| Compound | Space group | Method | Result |
|---|---|---|---|
| monoclinic Zn3Te2Se | Cc | DFT (r2SCAN) | high-frequency dielectric constant ε∞ (r2SCAN) 7.43 |
| orthorhombic Lu2BeS4 | Pnma | DFT (r2SCAN) | formation energy per atom -1.99 eV atom⁻¹ |